Computed values

Q: What does r2SCANh give for a freestanding sheet of C₂CoN₂S₂ (space group C2/m, No. 12) (N = 3 layers) (remark: doubtful)?
A: The VBM depth below vacuum is 6.3 eV.

Task: estimate the PBEsol result for the (001) surface of scheelite SrWO4 (space group I41/a) (8.9 Å film).
Answer: calculated energy gap 4.4 eV

Task: estimate the PBEsol result for the (100) surface of Ga2AlNAs2 (space group I-4m2) (3.7 Å film).
Answer: VBM depth below vacuum 4.8 eV

Q: What does SCAN give for a freestanding sheet of Ge₂SSe (space group Pmc2₁, No. 26) (N = 3 layers) (remark: doubtful)?
A: The electron affinity is 3.5 eV.

Task: estimate the PBE result for wurtzite CdS (space group P6₃mc, No. 186).
Answer: unit-cell parameter a 4.188 Å and c-axis length 6.818 Å
Measurements on it find a = 4.136, c = 6.713 Å (hexagonal).

Q: What does PBEsol give for AsB₆P₂Sb₃ (space group P31m, No. 157)?
A: The formation energy is 0.2 eV atom⁻¹.

Q: What does PBEsol give for a neutral Te antisite on the Sb site in SbTe₂ (space group P3̄m1, No. 164) (supercell size: 27 atoms)?
A: The average outward movement of the atoms coordinating the defect site is 0.050 Å and the largest host-atom relaxation distance is 0.050 Å.

Task: estimate the LDA result for the (010) surface of Ge2STe (space group Cm) (10.0 Å film).
Answer: γ_surf 0.5 J/m2

Task: estimate the PBE result for Br₂Cl₆Li₆V (space group Fm3̄m, No. 225) (remark: doubtful: it includes the strain energy of another functional's geometry).
Answer: enthalpy of mixing ΔH_mix from the Fm3̄m end members Li₆VCl₈ and Li₆VBr₈ 13.54 meV/atom

Q: What does AM05 give for N₂ScY(110) (space group P4/mmm, No. 123) (thickness t = 9.4 Å)?
A: The work function is 2.8 eV.

Q: What does AM05 give for ilmenite-type MnSnO3 (space group R-3)?
A: The largest atomic spin magnetic moment is 4.434 μ_B.

Q: What does LDA give for As₂Ru₂Sr(100) (space group I4/mmm, No. 139) (thickness t = 6.3 Å) (remark: doubtful: it includes the strain energy of another functional's geometry)?
A: The γ_surf is 1.7 J/m2.

Task: estimate the LDA result for AlGa₂NP₂ (space group Imm2, No. 44).
Answer: calculated maximum bandgap in the neighbourhood of the Fermi energy 0.329 eV and calculated highest occupied to lowest unoccupied eigenvalue gap 0.329 eV

Task: estimate the r2SCAN+D4 result for PbSb2O6-type CaO₆Sb₂(112̄0) (thickness t = 5.3 Å).
Answer: electron affinity 4.3 eV

Q: What does PBE give for the (11-20) surface of FePd (space group R-3m) (5.3 Å film)?
A: The DOS near EF (about ±0.2 eV) is 0.807 states/eV per atom, the spin polarization ratio near the Fermi energy is -69.43 % and the largest atomic spin magnetic moment is 2.962 μ_B.

Q: What does PBE+D3(BJ) give for a freestanding sheet of S₄SnV (space group P2/m, No. 10) (N = 2 layers) (remark: doubtful: the cells may differ in a second way, such as a distortion that only some of them made, so their differences needn't come from the stated change)?
A: The DOS near EF (about ±0.2 eV) is 0.375 states/eV per atom and the spin polarization ratio near the Fermi energy is 70.82 %.